Formula; System; Method; Remark; Result
amorphous InGaZnO4 quenched at 270 K/ps; O atom (bonded to 2 Ga and 1 Zn at 1.86 to 1.94 Å), non-defective cell, melt-quench realization 2; LAK on r2SCAN geometries; "such values missed their lab check; a learned potential made the glass"; ¹⁷O quadrupolar coupling constant C_Q 4.91 MHz
amorphous In-Ga-Zn oxide (In:Ga:Zn = 2:1:1); "O atom (bonded to 2 Ga and 1 Zn; 2.99 Å from the defect) at interstitial H (charge -1; as H on metal; nearest metals Zn at 1.7 Å, Zn at 1.7 Å, In at 2.5 Å, Ga at 3.0 Å and Zn at 3.2 Å)"; LAK on r2SCAN geometries; "such values missed their lab check; a learned potential made the glass; usually not the lowest form at this charge"; ¹⁷O quadrupolar coupling constant C_Q 4.69 MHz
amorphous In-Ga-Zn oxide (In:Ga:Zn = 1:1:4); O atom (bonded to 1 In and 3 Zn at 1.97 to 2.16 Å), defect-free, quenched sample 3; HSE06 on r2SCAN geometries; "such values missed their lab check; a learned potential made the glass"; ¹⁷O quadrupolar coupling constant C_Q 2.31 MHz
In-Ga-Zn oxide (amorphous, 3:1:2 metal atomic ratio); "O atom (bonded to 1 In and 3 Zn; 2.96 Å from the defect) at an O vacancy holding one H (charge +1; as H on metal; the missing O was bonded to 1 In, 1 Ga and 2 Zn; nearest metals Ga at 1.7 Å, In at 2.2 Å, Zn at 2.9 Å, Zn at 3.0 Å and Zn at 3.0 Å)"; HSE06 on r2SCAN geometries; "such values missed their lab check; a learned potential made the glass; includes a lasting rearrangement of the glass"; ¹⁷O quadrupolar coupling constant C_Q 3.57 MHz
amorphous In-Ga-Zn oxide (In:Ga:Zn = 5:1:6); O atom (bonded to 1 In and 2 Zn at 1.91 to 2.04 Å), defect-free, quenched sample 3; LAK on r2SCAN geometries; "such values missed their lab check; a learned potential made the glass"; ¹⁷O quadrupolar coupling constant C_Q 3.97 MHz
amorphous In-Ga oxide (In:Ga = 3:1); "O atom (neighbours Ga at 1.82 Å (which has 4 O), In at 2.08 Å (5 O), In at 2.13 Å (5 O); 2.39 Å from the defect) at an O vacancy (charge +2; the missing O was bonded to 4 In; nearest metals In at 2.4 Å, In at 2.5 Å, In at 2.6 Å, In at 3.1 Å and In at 3.2 Å)"; HSE06 on r2SCAN geometries; "such values missed their lab check; a learned potential made the glass; includes a lasting rearrangement of the glass"; "¹⁷O quadrupolar coupling constant C_Q 5.23 MHz; η_Q 0.20"
amorphous In-Ga-Zn oxide (In:Ga:Zn = 4:2:3); O atom (bonded to 1 In and 3 Zn at 1.91 to 2.13 Å), defect-free, quenched sample 1; r2SCAN with semicore states; "such values missed their lab check; a learned potential made the glass"; ¹⁷O quadrupolar coupling constant C_Q -2.34 MHz
In-Ga-Zn oxide (amorphous, 2:2:1 metal atomic ratio); "O atom (bonded to 2 In and 1 Ga; 2.82 Å from the defect) at interstitial H (charge +1; as a hydroxyl; nearest metals In at 2.6 Å, In at 2.8 Å, In at 2.9 Å, In at 3.0 Å and Ga at 3.1 Å)"; LAK on r2SCAN geometries; "such values missed their lab check; a learned potential made the glass"; ¹⁷O quadrupolar coupling constant C_Q 4.47 MHz
In-Ga-Zn oxide (amorphous, 1:1:2 metal atomic ratio); O atom (bonded to 1 Ga and 2 Zn at 1.84 to 1.93 Å) (the lower in coupling of 2 such), non-defective cell, melt-quench realization 5; LAK on r2SCAN geometries; "such values missed their lab check; a learned potential made the glass"; ¹⁷O quadrupolar coupling constant C_Q 3.98 MHz
amorphous In-Ga oxide (In:Ga = 2:1); "O atom (bonded to 3 In and 1 Ga; 3.69 Å from the defect) at an O vacancy holding two H (charge +2; as one H on metal and a hydroxyl; the missing O was bonded to 4 In; nearest metals In at 2.1 Å, In at 2.2 Å, In at 2.3 Å, In at 2.6 Å and In at 3.6 Å)"; HSE06 on r2SCAN geometries; "such values missed their lab check; a learned potential made the glass"; ¹⁷O quadrupolar coupling constant C_Q -1.70 MHz
amorphous In-Ga-Zn oxide (In:Ga:Zn = 1:3:2); "O atom (bonded to 1 In and 2 Ga; 2.55 Å from the defect) at an O vacancy holding one H (charge -1; as H on metal; the missing O was bonded to 1 In, 1 Ga and 1 Zn; nearest metals Zn at 1.5 Å, Ga at 1.6 Å, In at 2.4 Å, Ga at 3.1 Å and Zn at 3.3 Å)"; r2SCAN meta-GGA; "such values missed their lab check; a learned potential made the glass; the structure isn't a minimum in HSE06; metals trap two of the electrons, and in HSE06 such forms are almost never as stable as charge +1"; "¹⁷O quadrupolar coupling constant C_Q 5.37 MHz; η_Q 0.68"
In-Ga-Zn oxide (amorphous, 5:1:3 metal atomic ratio); "O atom (bonded to 3 In; 3.37 Å from the defect) at an O vacancy (charge 0; the missing O was bonded to 2 In and 2 Zn; nearest metals In at 1.4 Å, Zn at 1.8 Å, Zn at 2.6 Å, In at 2.6 Å and Zn at 3.1 Å)"; r2SCAN meta-GGA; "such values missed their lab check; a learned potential made the glass; the sign means little, as η is near 1"; "¹⁷O quadrupolar coupling constant C_Q -3.93 MHz; η_Q 0.94"
amorphous Ga-Zn-O with Ga:Zn = 5:1; "O atom (bonded to 2 Ga and 2 Zn; 3.36 Å from the defect) at interstitial H (charge -1; as a hydroxyl; nearest metals Ga at 2.3 Å, Zn at 2.8 Å, Ga at 3.0 Å, Ga at 3.1 Å and Ga at 3.1 Å)"; HSE06 on r2SCAN geometries; "such values missed their lab check; a learned potential made the glass; metals trap two of the electrons, and in HSE06 such forms are almost never as stable as charge +1"; ¹⁷O quadrupolar coupling constant C_Q 2.56 MHz
In-Ga-Zn oxide (amorphous, 3:1:1 metal atomic ratio); "O atom (bonded to 1 In, 1 Ga and 2 Zn; 2.99 Å from the defect) at an O vacancy holding one H (charge -1; as H on metal; the missing O was bonded to 3 In and 1 Ga; nearest metals Ga at 1.7 Å, In at 2.4 Å, In at 2.6 Å, In at 2.9 Å and In at 3.4 Å)"; r2SCAN meta-GGA; "such values missed their lab check; a learned potential made the glass; it may ionize in a larger cell; metals trap two of the electrons, and in HSE06 such forms are almost never as stable as charge +1; includes a lasting rearrangement of the glass"; "¹⁷O quadrupolar coupling constant C_Q -2.63 MHz; η_Q 0.28"
amorphous In-Ga-Zn oxide (In:Ga:Zn = 2:3:1); "O atom (bonded to 1 In, 1 Ga and 2 Zn; to 1 In, 1 Ga and 1 Zn without the defect; 2.57 Å from the defect) at interstitial H (charge -1; as a hydroxyl; nearest metals Ga at 2.4 Å, In at 2.6 Å, Ga at 2.6 Å, In at 3.0 Å and Zn at 3.1 Å)"; r2SCAN meta-GGA; "such values missed their lab check; a learned potential made the glass; metals trap two of the electrons, and in HSE06 such forms are almost never as stable as charge +1"; "¹⁷O quadrupolar coupling constant C_Q -1.64 MHz; η_Q 0.72"
In-Ga-Zn oxide (amorphous, 1:4:1 metal atomic ratio); "O atom (bonded to 1 In and 2 Ga; 3.48 Å from the defect) at an O vacancy holding one H (charge +1; as H on metal; the missing O was bonded to 1 In and 2 Ga; nearest metals Ga at 1.9 Å, In at 2.5 Å, Ga at 2.9 Å, Ga at 2.9 Å and Ga at 3.3 Å)"; LAK on r2SCAN geometries; "such values missed their lab check; a learned potential made the glass"; ¹⁷O quadrupolar coupling constant C_Q 3.63 MHz